Calculated properties

| formula | case | functional | net unpaired spin on all carbon atoms combined [electrons] | net unpaired spin on all chlorine atoms combined [electrons] | net unpaired spin on all nitrogen atoms combined [electrons] | net unpaired spin on all silicon atoms combined [electrons] |
|---|---|---|---|---|---|---|
| 4H-carborundum | Cl–N complex (Cl(C)–N(C)), 4H polytype, q = +1, S = 1/2, C(h)–C(h) sites, near-C1 symmetry | DD-PBE0 on HSE06 geometries | 0.28 | 0.02 | 0.00 | 0.70 |